Relaxed structures from a DFT study of B on Si's site at the C core of the 90° Shockley partial in SiC (F-43m)

They can include metastable forms and reference structures, such as a clean host or a free molecule. Learned potentials proposed many of the starting structures, and made any amorphous part.

The defect in the dipole's cell (BC288Si287, net moment 1 μB), relaxed in r2SCAN:
576
Lattice="15.0888 -15.1411 0.0158 16.9147 15.1411 -0.0209 0 0 12.3218" pbc="T T T"
Si 13.835 -9.779 0.008
C 8.443 -7.884 0.015
C 13.824 -7.882 0.006
Si 15.61 -7.253 0.006
C 15.647 -5.362 0.005
C 20.928 -5.382 0.008
Si 22.703 -4.783 0.021
Si 6.6 -4.702 0.01
Si 17.439 -4.733 0.002
C 22.75 -2.906 0.031
C 6.526 -2.806 0.005
C 12.193 -2.823 0.002
Si 2.872 -2.2 0.009
Si 14.037 -2.199 0.003
C 2.623 -0.31 0.026
C 14.289 -0.313 0.005
Si 0.808 0.323 -0.001
Si 6.046 0.368 0.021
C 16.276 2.212 -0.002
C 27.268 2.157 0.003
Si 18.083 2.842 -0.006
Si 29.04 2.827 -0.009
Si 12.825 2.904 -0.001
C 18.153 4.733 0
C 23.55 4.676 0.025
C 12.864 4.767 0.005
Si 25.351 5.324 0.002
Si 14.629 5.382 0.002
Si 19.952 5.351 0.003
C 9.338 7.243 -0.002
C 14.633 7.257 0.004
C 19.966 7.252 0.001
Si 11.098 7.869 0.013
Si 16.398 7.89 -0.002
Si 21.756 7.882 0.005
C 11.07 9.73 0.034
C 16.361 9.776 -0.006
C 21.731 9.788 -0.005
Si 12.814 10.365 -0.003
Si 18.124 10.408 -0.009
C 18.029 12.299 -0.017
Si 24.521 -2.33 0.126
Si 10.924 0.504 0.125
Si 23.547 2.742 0.057
C 25.054 -0.505 0.595
Si 8.8 0.512 1.18
C 26.588 -0.493 1.313
C 13.054 -12.935 1.544
Si 14.812 -12.295 1.548
C 14.739 -10.406 1.548
C 20.031 -10.367 1.532
Si 16.505 -9.77 1.547
C 11.131 -7.887 1.547
C 16.492 -7.884 1.546
C 21.776 -7.882 1.54
Si 12.931 -7.255 1.548
Si 18.263 -7.249 1.544
C 12.968 -5.352 1.548
C 18.294 -5.369 1.545
C 7.55 -5.3 1.547
Si 20.071 -4.752 1.546
Si 9.367 -4.667 1.51
Si 14.776 -4.73 1.546
C 20.151 -2.87 1.542
C 14.882 -2.836 1.548
C 9.408 -2.733 1.454
Si 26.954 -2.329 1.545
Si 11.334 -2.157 1.528
Si 16.705 -2.205 1.539
C 22.172 -0.384 1.489
C 16.936 -0.318 1.526
Si 18.768 0.308 1.497
Si 30.17 0.31 1.507
C 3.261 2.229 1.533
C 13.644 2.223 1.541
C 18.961 2.198 1.528
C 8.448 2.319 1.469
Si 26.268 2.721 1.548
Si 20.799 2.798 1.531
Si 4.98 2.909 1.515
Si 15.427 2.853 1.54
Si 10.201 2.953 1.528
C 15.493 4.739 1.542
C 20.847 4.706 1.541
C 26.244 4.665 1.538
C 10.218 4.796 1.539
Si 6.696 5.407 1.509
Si 11.987 5.391 1.543
Si 17.275 5.369 1.54
C 22.668 7.249 1.548
C 17.289 7.26 1.54
Si 13.743 7.88 1.544
Si 19.07 7.889 1.539
C 13.707 9.754 1.543
C 19.039 9.786 1.534
Si 15.455 10.398 1.532
Si 20.818 10.426 1.534
C 15.36 12.283 1.516
Si 17.1 12.929 1.519
C 16.891 14.821 1.515
Si 11.13 -9.807 1.551
Si 23.547 -7.288 1.551
Si 7.545 -7.238 1.558
C 23.541 -5.446 1.561
Si 25.289 -4.83 1.619
C 3.824 -2.815 1.554
Si 21.931 -2.275 1.554
Si 5.607 -2.152 1.567
C 5.336 -0.262 1.61
C 11.738 -0.296 1.588
Si 3.473 0.346 1.561
Si 13.498 0.336 1.557
Si 22.656 5.321 1.565
C 11.984 7.251 1.552
C 25.255 -2.992 1.7
C 24.386 2.104 1.653
Si 23.924 0.223 1.862
C 9.089 -0.277 2.911
Si 8.595 -2.113 3.027
C 29.28 -0.335 3.008
Si 21.347 0.264 3.019
Si 27.397 0.261 2.958
Si 7.579 2.955 3.018
C 7.58 4.802 3.045
C 15.716 -12.926 3.087
Si 17.462 -12.283 3.091
C 12.051 -10.422 3.088
C 17.396 -10.402 3.087
Si 13.833 -9.783 3.087
Si 19.149 -9.757 3.081
C 8.443 -7.886 3.095
C 13.824 -7.887 3.086
C 19.133 -7.888 3.084
Si 15.609 -7.256 3.085
Si 20.897 -7.27 3.082
Si 10.237 -7.235 3.084
C 15.647 -5.365 3.085
C 20.904 -5.417 3.087
C 10.258 -5.303 3.072
Si 22.672 -4.844 3.094
Si 12.083 -4.706 3.087
Si 17.436 -4.735 3.084
Si 6.651 -4.646 3.093
C 22.676 -3.02 3.093
C 27.841 -2.9 3.098
C 12.165 -2.804 3.096
C 17.538 -2.848 3.082
C 6.646 -2.672 3.091
Si 2.862 -2.202 3.087
Si 14.029 -2.193 3.091
Si 19.333 -2.225 3.08
C 2.628 -0.309 3.086
C 14.29 -0.307 3.108
C 19.548 -0.336 3.057
Si 0.819 0.323 3.069
Si 16.108 0.325 3.084
Si 10.866 0.356 3.097
C 11.014 2.241 3.062
C 16.283 2.212 3.078
C 21.66 2.154 3.096
C 27.244 2.163 3.062
C 5.825 2.347 3.067
Si 18.09 2.839 3.073
Si 29.03 2.816 3.058
Si 12.791 2.863 3.077
C 12.844 4.741 3.083
C 18.158 4.734 3.077
C 23.547 4.678 3.127
Si 25.352 5.322 3.085
Si 9.343 5.406 3.075
Si 14.618 5.369 3.081
Si 19.958 5.354 3.081
C 14.625 7.249 3.083
C 9.337 7.253 3.083
C 19.976 7.262 3.079
Si 11.105 7.856 3.101
Si 16.393 7.885 3.079
Si 21.771 7.899 3.084
C 11.086 9.704 3.127
C 16.356 9.772 3.074
C 21.762 9.827 3.074
Si 12.82 10.363 3.092
Si 18.119 10.405 3.072
C 18.021 12.296 3.062
Si 14.456 12.916 3.053
Si 6.001 0.503 3.2
Si 23.537 2.75 3.184
Si 24.358 -2.349 3.265
C 23.847 -0.514 3.727
Si 8.117 0.518 4.267
C 22.309 -0.503 4.405
C 26.736 -0.381 4.544
C 13.039 -12.938 4.62
Si 14.806 -12.3 4.626
C 14.735 -10.409 4.628
C 20.031 -10.364 4.63
Si 11.149 -9.784 4.629
Si 16.503 -9.772 4.627
C 11.141 -7.873 4.623
C 16.49 -7.887 4.626
C 21.778 -7.88 4.623
Si 18.261 -7.252 4.624
Si 23.548 -7.277 4.64
Si 7.544 -7.239 4.636
Si 12.936 -7.249 4.625
C 12.973 -5.351 4.623
C 18.289 -5.375 4.625
C 23.543 -5.428 4.647
C 7.55 -5.303 4.632
Si 20.066 -4.765 4.626
Si 9.365 -4.669 4.624
Si 14.779 -4.73 4.625
C 20.14 -2.893 4.624
C 3.808 -2.831 4.622
C 14.888 -2.839 4.626
C 9.402 -2.735 4.623
Si 21.916 -2.33 4.62
Si 26.951 -2.273 4.636
Si 5.578 -2.155 4.627
Si 16.707 -2.205 4.625
C 16.937 -0.318 4.622
Si 3.42 0.341 4.641
Si 13.443 0.344 4.646
Si 18.748 0.312 4.605
Si 30.149 0.308 4.568
C 3.256 2.23 4.62
C 13.634 2.224 4.621
C 18.949 2.203 4.617
C 8.438 2.321 4.554
Si 20.78 2.814 4.622
Si 26.339 2.801 4.636
Si 4.978 2.913 4.621
Si 10.195 2.911 4.598
Si 15.425 2.85 4.617
C 15.491 4.737 4.62
C 20.84 4.717 4.627
C 26.28 4.709 4.62
C 10.214 4.77 4.61
Si 22.65 5.333 4.649
Si 6.699 5.406 4.596
Si 11.982 5.38 4.627
Si 17.275 5.366 4.618
C 11.983 7.242 4.64
C 17.288 7.256 4.618
C 22.665 7.256 4.629
Si 13.743 7.874 4.627
Si 19.069 7.884 4.618
C 13.711 9.746 4.628
C 19.036 9.78 4.611
Si 15.455 10.399 4.615
Si 20.813 10.417 4.612
C 15.362 12.288 4.602
Si 17.102 12.93 4.601
C 16.89 14.824 4.582
Si 25.299 -4.819 4.687
C 25.272 -2.972 4.747
Si 11.297 -2.158 4.652
C 5.182 -0.286 4.678
C 11.574 -0.27 4.693
C 24.559 2.138 4.739
Si 24.989 0.249 4.957
C 7.825 -0.287 5.98
Si 8.322 -2.147 6.099
C 19.639 -0.339 6.105
C 29.362 -0.338 6.124
Si 21.527 0.252 6.056
Si 27.564 0.259 6.081
C 21.692 2.153 6.139
C 5.874 2.257 6.146
Si 7.585 2.942 6.106
C 7.579 4.792 6.13
Si 9.344 5.395 6.15
C 18.03 12.299 6.144
Si 14.454 12.908 6.147
C 15.711 -12.926 6.168
Si 17.457 -12.282 6.171
C 12.055 -10.415 6.17
C 17.396 -10.397 6.168
Si 13.836 -9.778 6.17
Si 19.148 -9.739 6.163
C 8.443 -7.883 6.177
C 13.825 -7.882 6.168
C 19.139 -7.869 6.164
Si 15.61 -7.253 6.168
Si 10.241 -7.244 6.165
Si 20.909 -7.249 6.164
C 15.648 -5.362 6.167
C 20.929 -5.381 6.168
C 10.272 -5.328 6.152
Si 22.705 -4.781 6.19
Si 6.6 -4.702 6.171
Si 12.092 -4.718 6.163
Si 17.44 -4.732 6.167
C 22.755 -2.901 6.188
C 27.828 -2.911 6.179
C 6.526 -2.806 6.166
C 12.194 -2.823 6.163
C 17.548 -2.844 6.166
Si 2.873 -2.2 6.17
Si 14.037 -2.198 6.165
Si 19.358 -2.222 6.164
C 2.624 -0.309 6.187
C 14.289 -0.313 6.166
Si 0.808 0.323 6.16
Si 16.097 0.324 6.154
Si 6.046 0.368 6.183
C 16.276 2.212 6.159
C 27.27 2.158 6.164
C 11.066 2.345 6.154
Si 23.551 2.741 6.232
Si 18.083 2.842 6.156
Si 29.041 2.828 6.153
Si 12.825 2.904 6.16
C 18.153 4.733 6.161
C 23.551 4.676 6.189
C 12.864 4.766 6.166
Si 25.352 5.325 6.165
Si 14.629 5.382 6.163
Si 19.952 5.351 6.165
C 9.339 7.244 6.16
C 14.633 7.257 6.165
C 19.966 7.252 6.162
Si 11.1 7.868 6.185
Si 16.398 7.89 6.159
Si 21.756 7.882 6.166
C 11.073 9.727 6.216
C 16.361 9.776 6.155
C 21.731 9.788 6.156
Si 12.816 10.364 6.169
Si 18.124 10.408 6.152
Si 10.924 0.505 6.285
Si 24.527 -2.332 6.372
C 25.062 -0.499 6.757
Si 8.8 0.512 7.342
C 26.592 -0.488 7.475
C 9.408 -2.733 7.614
C 8.448 2.319 7.63
C 13.055 -12.934 7.705
Si 14.813 -12.294 7.71
C 14.74 -10.405 7.709
C 20.032 -10.366 7.692
Si 11.13 -9.807 7.712
Si 16.506 -9.768 7.708
C 11.131 -7.887 7.708
C 16.494 -7.883 7.707
C 21.778 -7.88 7.7
Si 12.931 -7.255 7.709
Si 23.548 -7.282 7.714
Si 7.545 -7.238 7.719
Si 18.266 -7.246 7.706
C 12.968 -5.351 7.709
C 18.299 -5.367 7.706
C 23.542 -5.444 7.722
C 7.55 -5.3 7.708
Si 9.367 -4.668 7.671
Si 14.776 -4.729 7.708
Si 20.08 -4.747 7.712
C 20.175 -2.869 7.712
C 3.824 -2.815 7.715
C 14.882 -2.836 7.71
Si 21.974 -2.28 7.75
Si 26.913 -2.332 7.74
Si 5.608 -2.152 7.728
Si 11.334 -2.157 7.688
Si 16.706 -2.204 7.703
C 22.183 -0.388 7.653
C 11.737 -0.296 7.749
C 16.937 -0.317 7.688
Si 3.473 0.346 7.722
Si 13.498 0.336 7.718
Si 18.771 0.309 7.662
Si 30.171 0.311 7.67
C 3.262 2.23 7.694
C 13.643 2.223 7.701
C 18.96 2.199 7.689
Si 26.265 2.718 7.713
Si 20.8 2.798 7.695
Si 4.981 2.91 7.677
Si 15.427 2.854 7.701
Si 10.201 2.953 7.689
C 15.493 4.739 7.702
C 20.847 4.707 7.703
C 26.245 4.664 7.698
C 10.218 4.796 7.7
Si 22.656 5.321 7.727
Si 6.697 5.41 7.671
Si 11.988 5.389 7.706
Si 17.275 5.369 7.701
C 11.986 7.247 7.718
C 22.667 7.249 7.709
C 17.289 7.26 7.7
Si 13.744 7.879 7.707
Si 19.07 7.889 7.7
C 13.71 9.752 7.709
C 19.04 9.787 7.695
Si 15.456 10.398 7.696
Si 20.819 10.426 7.695
C 15.367 12.282 7.684
Si 17.104 12.929 7.683
C 16.893 14.822 7.676
Si 25.279 -4.791 7.803
C 5.336 -0.261 7.772
C 24.39 2.09 7.819
C 25.206 -2.961 7.959
Si 23.943 0.172 8.061
C 9.089 -0.277 9.072
Si 27.395 0.262 9.118
C 15.717 -12.925 9.249
C 12.052 -10.422 9.249
C 17.398 -10.399 9.248
Si 13.833 -9.782 9.248
Si 19.151 -9.753 9.243
C 13.825 -7.886 9.247
C 19.138 -7.883 9.245
Si 15.61 -7.255 9.246
Si 20.905 -7.259 9.243
Si 10.236 -7.236 9.245
C 15.649 -5.365 9.246
C 20.92 -5.403 9.248
C 10.257 -5.304 9.233
Si 12.082 -4.707 9.248
Si 17.439 -4.733 9.245
C 17.543 -2.846 9.243
Si 2.864 -2.201 9.248
Si 19.345 -2.225 9.242
Si 8.595 -2.113 9.188
C 2.628 -0.308 9.247
C 19.554 -0.335 9.219
C 29.28 -0.334 9.168
Si 0.82 0.324 9.23
Si 16.108 0.325 9.244
Si 21.363 0.256 9.185
C 11.014 2.24 9.223
C 16.283 2.213 9.238
C 27.247 2.163 9.223
C 5.825 2.348 9.228
Si 18.089 2.84 9.234
Si 29.03 2.817 9.22
Si 12.791 2.862 9.238
Si 7.579 2.956 9.179
C 12.845 4.739 9.244
C 18.158 4.735 9.238
C 7.58 4.803 9.206
Si 25.351 5.32 9.246
Si 9.343 5.408 9.236
Si 14.618 5.368 9.242
Si 19.958 5.354 9.242
C 14.627 7.247 9.245
C 9.337 7.254 9.244
C 19.976 7.263 9.24
Si 16.394 7.884 9.24
Si 21.771 7.899 9.245
C 16.358 9.771 9.236
C 21.762 9.827 9.235
Si 18.12 10.405 9.233
C 18.024 12.296 9.224
Si 14.451 12.917 9.214
Si 17.463 -12.282 9.252
C 8.442 -7.887 9.256
Si 22.695 -4.809 9.258
Si 6.651 -4.646 9.254
C 22.794 -2.988 9.267
C 27.842 -2.901 9.261
C 12.164 -2.804 9.257
C 6.646 -2.672 9.252
Si 14.028 -2.193 9.251
C 14.289 -0.307 9.269
Si 10.866 0.356 9.258
C 21.66 2.152 9.257
Si 23.537 2.74 9.341
C 23.547 4.675 9.287
Si 11.104 7.861 9.262
C 11.086 9.704 9.289
Si 12.816 10.365 9.253
Si 6.001 0.503 9.361
B 24.308 -2.384 9.466
C 23.886 -0.621 9.869
Si 8.117 0.518 10.427
C 22.327 -0.513 10.567
C 26.739 -0.377 10.704
Si 30.147 0.308 10.728
C 8.438 2.321 10.715
C 16.89 14.824 10.742
C 13.04 -12.938 10.782
Si 14.806 -12.3 10.787
C 14.736 -10.409 10.789
C 20.031 -10.363 10.791
Si 11.147 -9.787 10.789
Si 16.503 -9.772 10.788
C 11.14 -7.875 10.784
C 16.491 -7.886 10.787
C 21.779 -7.879 10.784
Si 12.936 -7.25 10.786
Si 18.263 -7.251 10.784
Si 23.548 -7.274 10.799
Si 7.543 -7.239 10.797
C 12.972 -5.351 10.783
C 18.293 -5.374 10.785
C 23.543 -5.431 10.809
C 7.55 -5.304 10.793
Si 20.072 -4.76 10.783
Si 25.283 -4.78 10.824
Si 9.364 -4.67 10.785
Si 14.779 -4.73 10.785
C 20.159 -2.892 10.779
C 25.198 -2.934 10.799
C 3.809 -2.831 10.783
C 14.887 -2.839 10.785
C 9.402 -2.736 10.784
Si 21.955 -2.337 10.755
Si 26.897 -2.273 10.759
Si 5.578 -2.155 10.788
Si 11.296 -2.158 10.812
Si 16.706 -2.205 10.782
C 5.181 -0.285 10.839
C 16.936 -0.318 10.781
Si 3.42 0.341 10.802
Si 13.442 0.344 10.807
Si 18.749 0.313 10.763
C 3.256 2.23 10.781
C 13.634 2.224 10.782
C 18.948 2.204 10.777
Si 20.78 2.813 10.78
Si 26.333 2.792 10.794
Si 4.978 2.914 10.782
Si 10.195 2.911 10.759
Si 15.425 2.85 10.778
C 15.491 4.736 10.782
C 20.84 4.717 10.787
C 26.277 4.704 10.781
C 10.214 4.77 10.771
Si 22.649 5.332 10.807
Si 6.699 5.408 10.756
Si 11.983 5.38 10.786
Si 17.275 5.366 10.779
C 11.984 7.24 10.798
C 17.288 7.256 10.78
C 22.664 7.255 10.79
Si 13.744 7.874 10.786
Si 19.069 7.884 10.78
C 13.712 9.744 10.786
C 19.036 9.78 10.773
Si 15.455 10.398 10.774
Si 20.814 10.417 10.774
C 15.364 12.287 10.759
Si 17.103 12.931 10.761
C 11.574 -0.271 10.854
C 24.552 2.12 10.892
Si 24.979 0.216 11.086
C 7.825 -0.287 12.141
Si 21.528 0.246 12.198
Si 27.559 0.259 12.235
C 15.711 -12.927 12.329
Si 17.456 -12.282 12.332
C 12.055 -10.415 12.331
C 17.396 -10.397 12.329
Si 19.147 -9.74 12.324
C 19.138 -7.87 12.325
Si 20.908 -7.25 12.324
Si 10.241 -7.245 12.325
C 10.272 -5.329 12.313
Si 12.092 -4.718 12.324
C 27.817 -2.911 12.309
C 17.546 -2.844 12.321
Si 19.354 -2.223 12.308
Si 8.322 -2.147 12.26
C 19.637 -0.339 12.263
C 29.359 -0.338 12.284
Si 16.096 0.324 12.314
C 21.691 2.151 12.297
C 5.874 2.257 12.306
C 11.066 2.345 12.315
Si 7.585 2.942 12.266
C 7.578 4.791 12.291
Si 9.344 5.395 12.31
Si 14.447 12.908 12.293
